DFT results

revPBE predicts that La2Co3Cu3 in Pmmm (+2.4% biaxial strain in the (001) plane) (remark: doubtful) has a density of states within about 0.2 eV of the Fermi level of 0.673 states/eV per atom.